Computed values

Calculations on the (001) surface plane of orthorhombic indium(III) oxide [Pbcn, no. 60] (terminated by a half-occupied layer of O over O and In, from the bulk band edges) with HSE06 yield an electron affinity (EA) of 5.27 eV. In experiments on In2O3 (Ia-3), the electron affinity is 4.45 eV.
With HSE06, we obtain for V_Ca in orthorhombic ordered Sr0.75Ca0.25O [Cmmm, no. 65] an E(−/2−) - E_VBM of 0.95 eV and an E_CBM - E(−/2−) of 3.86 eV.
Calculations on the (10-10) surface of α-Ta2C [P-3m1] (ending in Ta over C) with r²SCAN yield an E_vac − E_F of 3.72 eV.
With r2SCAN with HSE06 band edges, we obtain for F_O in monoclinic In2Ti2O7 [C2/m, no. 12] (2c position, (x, y, z) = (0, 0, 0.5), growth chemical potentials minimizing the defect's E_form) (remark: further charges may be stable) a formation energy at the VBM for charge state +1 of -3.12 eV and a formation energy at the VBM for charge state 0 of 0.77 eV.